Q: What does DFT-PBE give for the (110) surface of zinc-blende InP (F-43m) (12.5 Å film)?
A: The VBM depth below vacuum is 5.21 eV.
As measured, it has an ionisation energy of 5.77 eV (single crystal, (110) face, 1x1 surface).